| Compound | System | Theory | Remark | Result |
|---|---|---|---|---|
| uncovered (111) face of iridium | N atom (bonded to 2 C and Hf, and to Ir of the surface; one of 2 alike) of intact adsorbed HfCp(NMe2)3, θ = 0.98 nm⁻² | r2SCAN+rVV10 | partly dissociated, with a bond stretched by over 18% | shortest bond length N-C 1.46 Å; longest bond length N-C 1.47 Å; bond length N-Hf 2.30 Å; bond length N-Ir (to the surface) 2.13 Å; height above the adsorbate-free surface's top heavy atom 2.3 Å |
| bare (100) face of TiN | N atom (in C2H6N; bonded to 2 C, and to 2 Ti of the surface) of the adsorbed product of the step Hf(NMe2)3* → Hf(NMe2)2* + NMe2* (earlier: Hf(NMe2)4 dissociates at its bond to NMe2), θ = 0.86 nm⁻² | r2SCAN+rVV10 | the program warned about the relaxation's electronic state; the product may have lower forms | shortest bond length N-C 1.45 Å; longest bond length N-C 1.46 Å; shortest bond length N-Ti (to the surface) 2.20 Å; longest bond length N-Ti (to the surface) 2.49 Å; height above the adsorbate-free surface's top heavy atom 1.9 Å |